Q: What does HISS give for H at an interstitial site of a-InGaSnZnO (In:Ga:Sn:Zn = 2:1:1:2) (structure 6, 145 atoms per cell) (remark: a learned potential made the glass; not checked against measurements)?
A: The energy below the CB edge at which the formation energies of the most stable +1 site and the most stable -1 site cross (hydride only for charge -1) is -0.79 eV and the thermodynamic (+1/-1) level measured downwards from the conduction band minimum, with the site optimized separately for each charge state is -0.62 eV.

Task: estimate the HSE06 (relaxed in HSE06) result for O_i in amorphous InGaZnO4 generated with a cooling rate of 3 K/ps (at a site where it rests at charge 0 as a peroxide ion, with O bonded to In at 2.19 Å, In at 2.22 Å, Zn at 2.26 Å, and O bonded to Ga at 2.10 Å, Zn at 2.11 Å) (remark: a learned potential made the glass; not checked against measurements, and a related check on crystals missed; the RPA puts such levels lower in energy; one site in one model).
Answer: (-2/0) charge transition level below the CBM 1.22 eV

Task: estimate the HISS result for molecular O2 at an interstitial site in a-Ga-Zn-O (Ga:Zn atomic ratio 1:1) (adjacent to a void, where the 0 charge state is a spin-triplet O2 molecule with one O coordinated to Zn at 2.33 Å and the other to no cation) (remark: a learned potential made the glass; not checked against measurements, and a related check on crystals missed; one site in one model).
Answer: (-1/0) charge transition level below the CBM 1.99 eV

Q: What does DD-PBE0 give for a-In-Zn-O (In:Zn = 5:1) containing an O_i defect (site hosting a peroxo group at defect charge 0, one O having In neighbors at 2.26 and 2.33 Å, its partner Zn at 2.06 Å and In at 2.29 and 2.36 Å) (remark: a learned potential made the glass; not checked against measurements, and a related check on crystals missed; one site in one model; includes a lasting rearrangement of the glass)?
A: The (-2/0) charge transition level below the CBM is 0.77 eV.

Q: What does DD-PBE0 give for substitutional N on the O site in amorphous In-Ga-O (In:Ga = 1:5) (at an O site with original bond lengths of 1.86 and 1.89 Å (Ga–O) and 2.08 Å (In–O)) (remark: a learned potential made the glass; not checked against measurements, and a related check on crystals missed; a single hole may be bound too weakly; one site in one model)?
A: The (-1/0) charge transition level below the CBM is 1.51 eV and the (-1/0) charge transition level above the VBM is 2.92 eV.

Task: estimate the DFT-HSE06 result for F on Ge's site in GeSi3 in P-4m2 (an ordered alloy) (remark: a charge may not be stable; this method missed its lab check).
Answer: (-1/0) charge transition level below the CBM 0.09 eV